Q: What does r²SCAN+rVV10 give for BaDyCuTe3 [Cmcm]?
A: The shear elastic modulus is 21.8 GPa, the Young's modulus of elasticity is 55.8 GPa, the negative ratio of transverse to axial strain is 0.28, the density is 6.72 g cm⁻³, the K is 42.3 GPa and the elastic anisotropy (universal index) is 1.6.

Q: What does r²SCAN give for HfNb3Cr8 [P3m1]?
A: The shear elastic modulus is 61.1 GPa, the Young's modulus of elasticity is 167 GPa, the negative ratio of transverse to axial strain is 0.37, the density is 8.61 g cm⁻³, the K is 212 GPa and the elastic anisotropy (universal index) is 0.64.

Task: estimate the r²SCAN+rVV10 result for CdMgP4Sn2 [I-4].
Answer: shear elastic modulus 29.9 GPa, Young's modulus of elasticity 77.8 GPa, negative ratio of transverse to axial strain 0.30, density 4.14 g cm⁻³, K 65.9 GPa and elastic anisotropy (universal index) 0.77

Task: estimate the r²SCAN result for Ga3GePd2Sc2 [Cm].
Answer: shear elastic modulus 60.0 GPa, Young's modulus of elasticity 154 GPa, negative ratio of transverse to axial strain 0.29, density 7.24 g cm⁻³, K 120 GPa and elastic anisotropy (universal index) 0.43

Q: What does r²SCAN give for Ir3Si7Sr [R-3c]?
A: The shear elastic modulus is 103 GPa, the Young's modulus of elasticity is 257 GPa, the negative ratio of transverse to axial strain is 0.25, the density is 8.34 g cm⁻³, the K is 171 GPa and the elastic anisotropy (universal index) is 0.04.

Q: What does r²SCAN give for HfK2O6Te [Fm-3m]?
A: The shear elastic modulus is 121 GPa, the Young's modulus of elasticity is 296 GPa, the negative ratio of transverse to axial strain is 0.22, the density is 6.21 g cm⁻³, the K is 175 GPa and the elastic anisotropy (universal index) is 0.25.

Task: estimate the r²SCAN result for Ag2IrSc3 [Cmmm].
Answer: shear elastic modulus 36.6 GPa, Young's modulus of elasticity 98.6 GPa, negative ratio of transverse to axial strain 0.35, density 8.02 g cm⁻³, K 108 GPa and elastic anisotropy (universal index) 0.70

Q: What does r²SCAN give for Mg3HfIn4 [I4/mmm]?
A: The shear elastic modulus is 23.9 GPa, the Young's modulus of elasticity is 63.5 GPa, the negative ratio of transverse to axial strain is 0.33, the density is 6.73 g cm⁻³, the K is 60.6 GPa and the elastic anisotropy (universal index) is 0.81.

Task: estimate the r²SCAN result for AlNi6Sb [P4/mmm].
Answer: shear elastic modulus 92.7 GPa, Young's modulus of elasticity 240 GPa, negative ratio of transverse to axial strain 0.30, density 8.85 g cm⁻³, K 195 GPa and elastic anisotropy (universal index) 0.46

Q: What does r²SCAN give for Co2Pd [P-3m1]?
A: The shear elastic modulus is 86.9 GPa, the Young's modulus of elasticity is 228 GPa, the negative ratio of transverse to axial strain is 0.31, the density is 10.1 g cm⁻³, the K is 205 GPa and the elastic anisotropy (universal index) is 0.97.

Task: estimate the r²SCAN+rVV10 result for Ag2BaHfS4 [I222].
Answer: shear elastic modulus 14.3 GPa, Young's modulus of elasticity 38.6 GPa, negative ratio of transverse to axial strain 0.35, density 5.56 g cm⁻³, K 41.7 GPa and elastic anisotropy (universal index) 0.60

Q: What does r²SCAN+U give for F6SrV [P-1]?
A: The shear elastic modulus is 22.1 GPa, the Young's modulus of elasticity is 57.8 GPa, the negative ratio of transverse to axial strain is 0.31, the density is 4.19 g cm⁻³, the K is 49.5 GPa and the elastic anisotropy (universal index) is 1.2.